Computed values

Ba3P2 (R-3c)
functional: r²SCAN+rVV10
formation energy from the elements: -1.19 eV per atom
lab value: Ba3P2 (phase not stated): formation enthalpy -118 kcal/mol (298 K)

CaYCuI6 (P312)
functional: r²SCAN+rVV10
formation energy from the elements: -1.31 eV per atom

MnBrCl (C2/m)
functional: r²SCAN+rVV10
net spin moment: 0.00 μ_B/atom

Pb2O(SeO4) (C2/m), H_i center
functional: r²SCAN, against HSE06's band edges
donor ionization energy: 0.90 eV
H_i acceptor level above the VBM: 2.86 eV
ionization energy of the deepest defect level, measured from the nearer band edge: 0.90 eV